Cu$_2$Zn (Cmmm); DFT-r2SCAN; number of electrons in occupied 3d states per Cu atom 9.8; DOS-weighted average of E − E$_F$ over occupied Cu 3d states -3.25 eV; number of electrons in occupied 3d states per Zn atom 10; DOS-weighted average of E − E$_F$ over occupied Zn 3d states -7.76 eV
Mg (I4/mmm); DFT-r2SCAN; optical absorption per unit volume of a small spherical particle in water between 400 and 700 nm 4.2 μm²/μm³; optical absorption per unit volume of a small spherical particle in water between 700 and 1350 nm 0.80 μm²/μm³
Sr3CaZn4 (P4/mmm); DFT-r2SCAN; ΔH$_f$ -0.17 eV atom⁻¹
KNa$_2$BaFeTi$_3$Si$_4$O$_{18}$ (P1); r²SCAN+U; ΔH$_f$ -2.98 eV atom⁻¹